The (010) surface plane of Fe1 N6 Ti5 in C2/m, monoclinic (film thickness 13.4 Å) was studied in DFT (PBEsol) (remark: not the ground state), where its net magnetic moment μ equals 0.29 μ_B/atom.
The (001) surface of NiCu in C2/m (12.7 Å film) was studied in r2SCAN meta-GGA, where its net magnetic moment μ equals 0.25 μ_B/atom.
Within WC, the (001) surface plane of Ni1 Pd2 in I4/mmm, tetragonal (film thickness 10.9 Å) is found to have a net magnetic moment μ of 0.49 μ_B/atom.
Within HISS, the (101) surface plane of Fe2 Ni3 Pt5 in P4/mmm, tetragonal (film thickness 10.6 Å) is found to have a net magnetic moment μ of 1.21 μ_B/atom.
Within DFT (PBEsol), the (110) surface plane of Fe1 Pt8 in I4/mmm, tetragonal (film thickness 11.7 Å) is found to have a net magnetic moment μ of 0.54 μ_B/atom.
Within r2SCAN meta-GGA, Ni1 Pd8 Pt3 in P1, triclinic is found to have a net magnetic moment μ of 0.45 μ_B/atom.
Co1 Ni2 Pt3 in C2/m, monoclinic was studied in r2SCAN meta-GGA, where its net magnetic moment μ equals 0.79 μ_B/atom.
Mn1 O4 Ti1 in I-4m2, tetragonal was studied in PBEsol+SOC, where its net magnetic moment μ equals 0.50 μ_B/atom.
Within DFT (PBEsol), the (11-20) surface plane of Ge1 Mn1 Pt1 in P-6m2, hexagonal (film thickness 6.4 Å) is found to have a net magnetic moment μ of 1.28 μ_B/atom.
Within DFT-LDA, the (100) surface of Ba2Ag2CoO2Se2 in I4/mmm (8.1 Å film) is found to have a net magnetic moment μ of 0.25 μ_B/atom.
Within HSE06 hybrid DFT, Al1 Ga2 Mg2 S6 Se2 V1 in Cm, monoclinic is found to have a net magnetic moment μ of 0.14 μ_B/atom.
Within DFT (PBEsol), the (10-10) surface plane of Ni2 Pd1 in P-3m1, trigonal (film thickness 9.0 Å) is found to have a net magnetic moment μ of 0.56 μ_B/atom.
A (0001)-oriented film of Al3 Cr1 (~9 Å thick, outermost Al replaced by In) was studied in r2SCAN meta-GGA, where its net magnetic moment μ equals 0.75 μ_B/atom.
The (110) surface of MnAlSi in I4mm (4.2 Å film) was studied in optPBE-vdW, where its net magnetic moment μ equals 0.66 μ_B/atom.
The (10-10) surface plane of Fe1 Pd1 Te2 in P-3m1, trigonal (film thickness 10.3 Å) was studied in r2SCAN+rVV10, where its net magnetic moment μ equals 0.79 μ_B/atom.
The (001) surface plane of Au8 V1 in I4/mmm, tetragonal (film thickness 6.0 Å) was studied in DFT (PBEsol) (remark: not the ground state), where its net magnetic moment μ equals 0.34 μ_B/atom.